Formula	Functional	Remark	Result
a-Lu<sub>0.6</sub>Si<sub>0.4</sub>O<sub>1.7</sub> deposited on 4H-SiC	r2SCAN with hybrid band edges	a learned potential made the glass	hole barrier 2.309 eV
largely disordered Hf3Ir on amorphous ZrO2 with 4.5 O/nm² between them	r2SCAN with HSE06 band edges	a learned potential made the glass; doubtful	hole barrier 4.289 eV
interface between crystalline TaW and a-ZrO<sub>2</sub>, with 4.5 O/nm² at the interface	r2SCAN with HSE06 band edges	a learned potential made the glass; doubtful	hole barrier 3.802 eV
Ga3Mg on amorphous SiO2	r2SCAN with HSE06 band edges	a learned potential made the glass; doubtful	hole barrier 5.584 eV
epitaxial Pr<sub>2</sub>O<sub>3</sub> deposited on Si (111)	r2SCAN with dielectric-dependent hybrid r2SCAN band edges	this method failed its lab check; 4f levels left out	hole barrier 2.31 eV; photoemission threshold 3.80 eV
a-Al<sub>0.5</sub>In<sub>0.5</sub>O<sub>1.29</sub>N<sub>0.14</sub> deposited on GaN	r2SCAN with hybrid band edges	a learned potential made the glass	hole barrier 0.738 eV
crystalline IrMo on amorphous ZrO2 with 4.5 O/nm² between them	r2SCAN with HSE06 band edges	a learned potential made the glass; doubtful	hole barrier 3.196 eV
crystalline W3ZrC4 on amorphous ZrO2 with 4.5 O/nm² between them	r2SCAN with HSE06 band edges	a learned potential made the glass; doubtful	hole barrier 3.897 eV
GaTi on amorphous SiO2	r2SCAN with HSE06 band edges	a learned potential made the glass; doubtful	hole barrier 5.041 eV
interface between crystalline Ir<sub>3</sub>Zr and a-HfO<sub>2</sub>, with 2 O/nm² at the interface	r2SCAN with HSE06 band edges	a learned potential made the glass; doubtful	hole barrier 3.43 eV
a-Nd<sub>0.5</sub>Zr<sub>0.5</sub>O<sub>1.5</sub>N<sub>0.17</sub> deposited on GaN	r2SCAN with hybrid band edges	a learned potential made the glass; 4f levels left out	hole barrier 0.153 eV
crystalline Ir3Hf on amorphous Al2O3 with 4.5 O/nm² between them	r2SCAN with HSE06 band edges	a learned potential made the glass; doubtful	hole barrier 3.676 eV
interface between crystalline Hf<sub>3</sub>WC<sub>4</sub> and a-HfSiO<sub>4</sub>, with 7 O/nm² at the interface	r2SCAN with HSE06 band edges	a learned potential made the glass; doubtful	hole barrier 4.352 eV
interface between crystalline MoVC<sub>2</sub> and a-Al<sub>2</sub>O<sub>3</sub>, with 4.5 O/nm² at the interface	r2SCAN with HSE06 band edges	a learned potential made the glass; doubtful	hole barrier 3.773 eV
I4/m Ti5Te4(110) on R-3m Bi2Se3(0001)	r2SCAN+rVV10 with HSE06 band edges	this method failed a lab check: a barrier's change between two metals on one substrate	hole barrier 1.26 eV
interface between crystalline W<sub>3</sub>Zr and a-Al<sub>2</sub>O<sub>3</sub>, with 2 O/nm² at the interface	r2SCAN with HSE06 band edges	a learned potential made the glass; doubtful	hole barrier 4.374 eV
amorphous Si0.7Nb0.3O2.15 on 4H-SiC	r2SCAN with hybrid band edges	a learned potential made the glass	hole barrier 3.323 eV
interface between largely disordered Mo<sub>3</sub>La and a-ZrO<sub>2</sub>, with 7 O/nm² at the interface	r2SCAN with HSE06 band edges	a learned potential made the glass; doubtful	hole barrier 4.282 eV
a-Hf<sub>0.8</sub>Er<sub>0.2</sub>O<sub>1.9</sub> deposited on GaN	r2SCAN with hybrid band edges	a learned potential made the glass; 4f levels left out	hole barrier 1.203 eV
interface between crystalline Hf<sub>3</sub>TiN<sub>4</sub> and a-HfO<sub>2</sub>, with 7 O/nm² at the interface	r2SCAN with HSE06 band edges	a learned potential made the glass; doubtful	hole barrier 3.398 eV
interface between Ga<sub>3</sub>Cu and a-SiO<sub>2</sub>	r2SCAN with HSE06 band edges	a learned potential made the glass; doubtful	hole barrier 5.156 eV
TiN (110)/BiOBr monolayer	r2SCAN+rVV10 with HSE06 band edges	the sheet didn't stay whole; this method failed a lab check: a barrier's change between two contacts, against spectra	hole barrier 3.83 eV
crystalline W on amorphous Al2O3 with 2 O/nm² between them	r2SCAN with HSE06 band edges	a learned potential made the glass; doubtful	hole barrier 3.964 eV
crystalline V3Pb on amorphous Al2O3 with 2 O/nm² between them	r2SCAN with HSE06 band edges	a learned potential made the glass; doubtful	hole barrier 4.332 eV
interface between crystalline PtRe and a-ZrO<sub>2</sub>	r2SCAN with HSE06 band edges	a learned potential made the glass; doubtful	hole barrier 3.248 eV
interface between Zn<sub>3</sub>Ir and a-SiO<sub>2</sub>	r2SCAN with HSE06 band edges	a learned potential made the glass; doubtful	hole barrier 5.452 eV
interface between Mo<sub>3</sub>Ru and a-HfO<sub>2</sub>	r2SCAN with HSE06 band edges	a learned potential made the glass; doubtful	hole barrier 3.979 eV
a-Ca<sub>0.7</sub>Si<sub>0.3</sub>O<sub>1.3</sub> deposited on 4H-SiC	r2SCAN with hybrid band edges	a learned potential made the glass	hole barrier 2.511 eV
a-Si<sub>0.57</sub>Hf<sub>0.43</sub>O<sub>1.26</sub>N<sub>0.49</sub> deposited on Si (100)	r2SCAN with hybrid band edges	a learned potential made the glass; this method failed its lab check	hole barrier 2.72 eV; photoemission threshold 3.05 eV
a-Hf<sub>2</sub>Ta<sub>2</sub>O<sub>9</sub> deposited on GaN	r2SCAN with hybrid band edges	a learned potential made the glass	hole barrier 1.339 eV
interface between crystalline TiC and a-HfSiO<sub>4</sub>, with 2 O/nm² at the interface	r2SCAN with HSE06 band edges	a learned potential made the glass; doubtful	hole barrier 4.881 eV
interface between AgGa and a-ZrO<sub>2</sub>	r2SCAN with HSE06 band edges	a learned potential made the glass; doubtful	hole barrier 3.936 eV